Simulation summary

## cyclo[C(CH2CH3)(O)CHCHCHCHCH]* + O* → cyclo[C(CH2CH3)(O)CHCCHCHCH]* + OH* on Ru(0001)
harmonic transition-state theory on RPBE//rev-vdW-DF2 results
200 °C forward rate constant per site at unit coverages, log10(k/s⁻¹): -4.4
300 °C forward rate constant per site at unit coverages, log10(k/s⁻¹): -1.3
400 °C forward rate constant per site at unit coverages, log10(k/s⁻¹): 0.8
base-10 logarithm of the per-site reverse rate constant in s⁻¹ at 300 °C and unit coverages: 6.6

## Si-N bond scission by aqueous HF in Si(NH2)F2-NH2 (a model cluster for Si3N4), 3 further explicit waters, etchant at 1 mol/L, associative path
LC-ωPBE-D3(BJ)/SMD//B3LYP-D4 results
remark: this method missed its lab check; the change with temperature is unreliable; ωB97M-V's Si-N barriers are far below those from measured etch rates
log10 of the reaction rate per bond in 1/s from the Eyring equation at 80 °C with 1 M etchant: 4.3

## gas-phase dissociative ionization e⁻ + SnHMe3 → SnHMe2⁺ + CH3 + 2 e⁻
CCSD(T)//ωB97X-D3(BJ) results
remark: not checked against measurements
thermodynamic threshold energy at 0 K: 9.70 eV

## gas-phase reaction Hf(CH3)2Cp2 + SiCl(OSiH3)3 → Hf(CH3)Cp2Cl + Si(CH3)(OSiH3)3, second reactant: a molecular model of a chloride; surface modeled: silica
PW6B95-D3(BJ)//ωB97X-D3(BJ) results
remark: not checked against measurements
H(products) − H(reactants) at 298 K: -120.2 kJ mol⁻¹

## gas-phase reaction SiHMe3 → SiMe3 + H
r2SCAN-D4//PBE0-D3(BJ) results
bond dissociation enthalpy, ΔH_298: 375.7 kJ mol⁻¹

## substitutional Al at a site 3.6 Å below the Cu(100) surface
BEEF-vdW on rescaled rev-vdW-DF2 geometries results
remark: the same calculation in rev-vdW-DF2 missed its lab check on pure metals
energy to replace one copper atom with aluminum using the elemental solids as reservoirs: -0.69 eV
energy change on moving the impurity to this site from an equivalent site 5.4 Å below the surface: 0.00 eV

## the gas-phase dissociative electron attachment e⁻ + NF2Br → NF2 + Br⁻
B2GP-PLYP-D3(BJ)//ωB97X-D3(BJ) results
remark: not checked against measurements
thermodynamic threshold energy at 0 K: -2.35 eV

## bare RuAl(110), N atom (bonded to 3 C, and to Ru of the surface) of intact adsorbed NMe3, coverage 1.00 per nm²
RPBE ΔSCF on r2SCAN+rVV10 geometries results
remark: its lab check passed, but had no case like this
nitrogen 1s electron binding energy below the Fermi level after calibration against a single experimental peak: 400.19 eV

## B2 NiAl [No. 221], Ge incorporated on the Ni sublattice (GeNi)
r2SCAN results
remark: not checked against measurements
defect relaxation volume: 7.5 Å³
dE_f/dε for biaxial strain in the (001) plane, tension positive: -60 meV/%
dE_f/dε (uniaxial stress ∥ [100], tensile ε > 0): -18 meV/%

## 4H-SiC(0001), with one OH on each top Si atom, F atom (in HF, which has no bond to the surface; bonded to H; accepting an H bond from O, donating an H bond to O) of reacted F2 (split into F (on Si) and HF (with H from the slab, with no bond to the surface)), coverage 1.02 per nm²
r2SCAN on r2SCAN+rVV10 geometries results
remark: an idealized termination; other products may be lower
Q_Bader of F (ground state): -0.79 e
Bader charge of F with the core hole (hole charge included): 0.01 e
gain in QTAIM electron population of the adsorbate due to the core hole (exaggerates the charge transfer): 0.16

## cleavage of a bond to H in BH2N(C(CH3)(NCH3))(CH3)* forming BHN(C(CH3)(NCH3))(CH3)* and H* on nickel (111)
rev-vdW-DF2 results
remark: this method missed its lab check
activation barrier relative to the adsorbed reactant: 0.21 eV
apparent activation energy relative to the gas-phase reactant: -2.12 eV

## surface reaction AlH2I_ads → AlHI_ads + H_ads on CoAl(110), Al/Co termination
optB88-vdW//rev-vdW-DF2 results
remark: the same calculation in rev-vdW-DF2 missed its lab check
activation barrier relative to the adsorbed reactant: 0.01 eV
apparent activation energy relative to the gas-phase reactant: -3.43 eV

## reaction Ta(N(CH3)2)5(g) + 2 SiCl4(g) + 3/2 H2(g) → TaSi2(s) + 5 HCN(g) + 5 CH4(g) + 8 HCl(g)
r2SCAN+rVV10//rev-vdW-DF2 results
remark: this method missed its lab check, putting depositions too far uphill
ΔE_elec of reaction: 13.13 eV
reaction free energy at 200 °C with each gas at 1 bar: 2.20 eV
reaction free energy at 300 °C with each gas at 1 bar: 0.19 eV
reaction free energy at 400 °C with each gas at 1 bar: -1.81 eV

## α-cristobalite SiO2(101) with 4.9 single silanols per nm², etch step (*O)3SiCl + HF(g) + H2O(g) → (*O)2SiClF + *OH + H2O(g) (HF breaking the Si-O back bond, with H2O as the proton's relay), 1.63 nm² cell
transition-state theory on r2SCAN+rVV10 results
remark: this method missed its lab check on barriers; a higher saddle may lie on the way; a lower path may exist
log₁₀[k(25 °C)/s⁻¹] for reaction from the adsorbed complex: -14.4
log₁₀[k(250 °C)/s⁻¹] for reaction from the adsorbed complex: -3.2
log₁₀[k(600 °C)/s⁻¹] for reaction from the adsorbed complex: 2.8

## SnF4(001), reaction Sn(PMe3)2* + 4 F* → Sn vacancy + SnF4(PMe3)2(g) at a top Sn atom (originally bonded to 6 F), 1.65 nm² cell
RPBE//r2SCAN+rVV10 results
remark: not checked against measurements; a state may be metastable
desorption energy of the volatile etch product: 1.07 eV

## In-Ga-Zn oxide (amorphous, 2:1:2 metal atomic ratio), O atom (bonded to 1 In and 3 Zn at 1.95 to 2.10 Å), defect-free, quenched sample 4
r2SCAN with semicore states results
remark: such values missed their lab check; a learned potential made the glass
¹⁷O C_Q: -2.02 MHz

## amorphous In-Zn-O with In:Zn = 1:3, Zn atom (neighbours O at 1.93, 1.95, 1.97 and 2.16 Å; nearest metal Zn at 2.98 Å; 2.23 Å from the defect) at interstitial H (charge +1; as a hydroxyl; nearest metals Zn at 2.2 Å, Zn at 2.3 Å, In at 2.7 Å, In at 2.8 Å and Zn at 2.9 Å)
HSE06 on r2SCAN geometries results
remark: such values missed their lab check; a learned potential made the glass
⁶⁷Zn quadrupolar coupling constant C_Q: 24.7 MHz
electric-field-gradient (EFG) asymmetry η: 0.55

## amorphous Ga-Zn-O with Ga:Zn = 2:1, O atom (bonded to 2 Ga and 1 Zn; 3.83 Å from the defect) at interstitial H (charge -1; as a hydroxyl; nearest metals Ga at 2.5 Å, Ga at 2.5 Å, Zn at 2.9 Å, Ga at 3.0 Å and Ga at 3.2 Å)
r2SCAN results
remark: such values missed their lab check; a learned potential made the glass; metals trap two of the electrons, and in HSE06 such forms are almost never as stable as charge +1; includes a lasting rearrangement of the glass
¹⁷O C_Q: 4.87 MHz
electric-field-gradient (EFG) asymmetry η: 0.41

## substrate-free film comprising 5 (111) cation planes of the cubic HfO2 crystal (P-43m), at +1.5% biaxial strain, bare, held to its symmetry
r2SCAN on r2SCAN+rVV10 geometries results
remark: not checked against measurements; keeps its phase only while its symmetry is held
surface energy γ (mean of both faces, relative to the equally strained crystal): 1.37 J m⁻²
total energy referenced to the zero-strain bulk monoclinic phase (space group P21/c): 575.0 meV per cation
vacuum level step across the film (positive-polarization side minus negative-polarization side): 0.05 eV

## interstitial Ru atom in Si-rich hydrogenated amorphous silicon nitride (a-SiN:H) containing 13 at.% H, Fermi level at mid-gap
DD-PBE0 on r2SCAN geometries results
remark: not checked against measurements; the glass is a bond-switching model
charge state with the lowest formation energy: 0.00 e

## ionizing collision of an electron with a free MoOBr molecule producing MoO + Br⁺ + 2e
ωB97M-V//ωB97X-D3(BJ) results
remark: not checked against measurements
thermodynamic threshold energy at 0 K: 15.74 eV

## orthorhombic MoCoB [No. 62], r2SCAN structure, axes b < a < c
HSE06 + Boltzmann transport with a constant mean free path results
remark: not checked against measurements
orbital contribution to the transverse MR ratio (3-axis avg., B·λ = 100 T·nm): 1.5 %
orbital contribution to the transverse MR ratio (3-axis avg., B·λ = 1000 T·nm): 41 %
relative resistivity change from orbital motion in a longitudinal magnetic field, averaged over three axes at Bℓ = 100 T nm: 0.46 %
relative resistivity change from orbital motion in a longitudinal magnetic field, averaged over three axes at Bℓ = 1000 T nm: 9.8 %

## cubic Al [No. 225], under a constant hydrostatic tension of 2 GPa, in tension along [100], other stresses relaxed, stress and strain counted from the hydrostatic state
r2SCAN results
remark: past the first instability in r2SCAN
strain perpendicular to both the pulling direction and [010] at 20% axial extension: -3.5 %
strain perpendicular to both the pulling direction and [010] at 22.5% axial extension: -3.6 %
strain perpendicular to both the pulling direction and [010] at 25% axial extension: -3.7 %
strain perpendicular to both the pulling direction and [010] at 27.5% axial extension: -3.8 %
strain perpendicular to both the pulling direction and [010] at 30% axial extension: -4.0 %
strain perpendicular to both the pulling direction and [010] at 32.5% axial extension: -4.1 %

## isolated C⁰–Mo⁰ atom pair, lowest electronic state found
scalar-relativistic r2SCAN results
energy of the next electron configuration found above the lowest at 0.3 Å separation: 0.27 eV
energy of the next electron configuration found above the lowest at 0.35 Å separation: 0.39 eV
energy of the next electron configuration found above the lowest at 0.4 Å separation: 0.53 eV
energy of the next electron configuration found above the lowest at 0.45 Å separation: 0.56 eV
energy of the next electron configuration found above the lowest at 0.5 Å separation: 0.49 eV
energy of the next electron configuration found above the lowest at 0.6 Å separation: 0.19 eV